Calculated properties

According to HISS, a Si dangling bond (backed by two Si and one Ge) with B in place of the Si near the interface of HfO2/SiO2 on Si0.75Ge0.25(001) strained to Si (0.5 Å into the Si$_{0.75}$Ge$_{0.25}$ from interface 1, its upper (001) face against SiO$_{2}$) (remark: one site in one model; shallow levels aren't counted) has a stable charge with the Fermi level at the VBM of Si0.75Ge0.25 of 0.00 e and a stable charge with the Fermi level at the CBM of Si0.75Ge0.25 of -1 e.

According to TASK, a single germanium vacancy near the boundary between SiO$_{2}$ and (110) Si$_{0.75}$Ge$_{0.25}$ pseudomorphically strained to silicon (depth 2.6 Å in Si$_{0.75}$Ge$_{0.25}$ from interface 2, 4 Si nearest neighbours) (remark: one site in one model; shallow levels aren't counted; includes a wider rearrangement of the stack; the defect moves or rebonds away from this site) has a stable charge with the Fermi level at the VBM of Si0.75Ge0.25 of 0.00 e and a stable charge with the Fermi level at the CBM of Si0.75Ge0.25 of -1 e.

At the HISS level, Ni on Si's site near the interface of pseudomorphic Si0.75Ge0.25 on Si(001) (1.9 Å into the Si from interface 1, at a site bonded to 4 Si) (remark: one site in one model; shallow levels aren't counted) shows a stable charge with the Fermi level at the VBM of Si0.75Ge0.25 of 0.00 e and a stable charge with the Fermi level at the CBM of Si0.75Ge0.25 of -2 e.